Simulation summary

With r2SCAN+rVV10, we obtain for Ba2CaI3Cl3 (P31m) a ΔE_f of -2.5 eV/atom.

With GGA-PBE, we obtain for AuPdY2 (No. 225) a ΔE_f of -0.9 eV/atom.